BaSrZr$_{2}$O$_{6}$ (space group Imm2, orthorhombic), -2% biaxial strain in the (010) plane; HSE06@PBE; theoretical smallest direct gap: 5.611 eV
Janus SnSSe (space group P3m1); hybrid DFT (HSE06); theoretical smallest direct gap: 1.846 eV
monoclinic caesium hydrogen sulphate, -2.4% [100] uniaxial strain, lateral dimensions fixed; HSE06@PBE; theoretical smallest direct gap: 7.646 eV
Se$_{5}$Te (space group C2, monoclinic), -1.5% biaxial strain in the (010) plane; PBE+D3(BJ); theoretical smallest direct gap: 0.438 eV